DFT results

## Cl-doped Σ5 (001) twist grain boundary in bcc Mo, Γ = 1/0.99 atoms/nm²
GGA-PBEsol results
remark: only its sign in r2SCAN was checked against measurements
solute-induced change in the work of separation per solute atom in the Rice-Wang model, lowest-energy site on either fracture surface (negative = embrittling): -3.95 eV